{"compound": "hydroxylated (-111) surface of monoclinic HfO2 with 2.3 terminal and 2.3 bridging OH groups per nm²", "system": "surface Hf atom (bonded to 6 O, and to Cl of the adsorbate; 1.9 Å below the adsorbate-free surface's top heavy atom; one of 2 alike) beside intact adsorbed WCl6, adsorbed at a surface density of 0.76 × 10¹⁴ per cm²", "method": "PBEsol ΔSCF on r²SCAN+rVV10 geometries", "remark": "its lab check passed, but had no case like this; its calibration, in a metal, may not carry over; at best metastable, as a reacted form is lower; a bond of the surface opens; less sure for a transition metal in a compound", "core-level Hf 4f7/2 binding energy (from the vacuum level of the adsorbate-free surface, calibrated to one measured line) [eV]": 21.06}
{"compound": "AlN(0001), with three F for every four top Al atoms", "system": "Hf atom (bonded to 4 N, and to 2 F of the surface) of intact adsorbed Hf(NMe2)4, coverage 1.00 per nm²", "method": "r²SCAN ΔSCF on r²SCAN+rVV10 geometries", "remark": "its lab check passed, but had no case like this; the slab has an unscreened polarization field; partly dissociated, with a bond stretched by over 18%; the slab's own field lowers the top's lines by roughly 0.55 eV against the substrate's; its calibration, in a metal, may not carry over; a bond of the surface opens; less sure for a transition metal in a compound", "core-level Hf 4f7/2 binding energy (from the vacuum level of the adsorbate-free surface, calibrated to one measured line) [eV]": 22.21}
{"compound": "amorphous Si2N2O with 1.7 NH2, 3.4 OH and 3.4 NH per nm²", "system": "Hf atom (bonded to 4 Cl, and to 2 N of the surface) of intact adsorbed HfCl4, coverage 0.85 per nm²", "method": "r²SCAN ΔSCF on r²SCAN+rVV10 geometries", "remark": "its lab check passed, but had no case like this; one small patch, and a learned potential made the glass; the surface is metastable, as it has a lower form; its calibration, in a metal, may not carry over; less sure for a transition metal in a compound", "core-level Hf 4f7/2 binding energy (from the vacuum level of the adsorbate-free surface, calibrated to one measured line) [eV]": 22.26}
{"compound": "amorphous Al2O3 with 7.2 OH per nm²", "system": "Hf atom (bonded to O and 11 C, and to O of the surface) of intact adsorbed Hf(MeCp)2Me(OMe), coverage 0.45 per nm²", "method": "r²SCAN ΔSCF on r²SCAN+rVV10 geometries", "remark": "its lab check passed, but had no case like this; one small patch, and a learned potential made the glass; the surface is metastable, as it has a lower form; its calibration, in a metal, may not carry over; a bond of the surface opens; less sure for a transition metal in a compound", "core-level Hf 4f7/2 binding energy (from the vacuum level of the adsorbate-free surface, calibrated to one measured line) [eV]": 20.77}